DFT results

Calculations on Ga2Al4N5P (P3m1) with mBEEF yield a V/N of 12 Å^3/atom.
Calculations on orthorhombic potassium sodium titanium telluride (K2Na2TiTe4) (No. 21) (+1% (100) biaxial strain) with DFT-r2SCAN (remark: without LO-TO splitting) yield a highest optical phonon frequency at Γ of 288 1/cm.
With DFT-r2SCAN, we obtain for monoclinic Sc-Co-Zn-In compound Sc3Co6ZnIn2 (No. 12) a crystallographic density Dx of 7.715 g/cc, a ⟨dNN⟩ of 2.594 angstrom, a lattice parameter along the a axis of 8.721 angstrom, a unit-cell parameter b of 5.949 angstrom, a lattice constant c of 6.728 angstrom and an angle between the a and c axes of the conventional cell of 104.9 °.
Calculations on rhombohedral PbMgSSe (No. 160) with DFT-PBEsol yield a directional harmonic mean hole mass ⟨1/mh*⟩⁻¹ of 0.286 m_0, a Hill shear modulus of 32.45 GPa, a VRH-averaged elastic modulus E of 83.00 GPa, a stiffness matrix element C11 of 99.03 GPa and a stiffness matrix element C12 of 39.46 GPa.
With DFT-PBEsol, we obtain for monoclinic ordered Ga0.25Sc0.25In0.5N (No. 12) (remark: without LO-TO splitting) a highest optical phonon frequency at Γ of 596 1/cm.
With SevenNet-l3i5 (machine-learned potential), we obtain for hexagonal hafnium tungsten ruthenium carbide (HfWRuC) (No. 187) a V/N of 14 Å^3/atom.
Calculations on rhombohedral strontium lanthanum tin oxide (SrLa2SnO6) (No. 146) with DFT-PBEsol yield an incompressibility of 105 GPa.
With DFT-PBEsol, we obtain for RuPt2Li (P4/mmm) a directionally averaged resistivity–mean free path product of 6.805 10⁻¹⁶ Ω m², a ρ0λ within the basal plane of 5.270 10⁻¹⁶ Ω m², a ρ0λ along c of 16.31 10⁻¹⁶ Ω m², a Poisson's ratio from the Hill-averaged bulk and shear moduli of 0.224, a longitudinal sound speed in the polycrystalline material of 4.228 km s⁻¹ and a transverse acoustic velocity vT in polycrystalline form of 2.522 km s⁻¹.
With DFT-HSE06, we obtain for trigonal gallium tin antimonide (GaSnSb) (No. 164) (uniaxial strain ε = -1.5% along [1-100]) an energy difference ΔE with respect to the unstrained lattice of 1.581 meV/atom and a uniaxial stress (+ tensile, − compressive) of -1.090 GPa.
Calculations on orthorhombic GaAl2B2As5 (No. 44) with DFT-r2SCAN (remark: without LO-TO splitting) yield a highest optical phonon frequency at Γ of 614 1/cm.
With DFT-HSE06, we obtain for thortveitite-type Sc2Ge2O7 (+1.5% (100) biaxial strain) a lowest optical phonon frequency at Γ (imaginary shown as negative) of 29.63 1/cm.
Calculations on half-Heusler LiZnN with DFT-PBEsol (remark: without LO-TO splitting) yield a highest optical phonon frequency at Γ of 483 1/cm.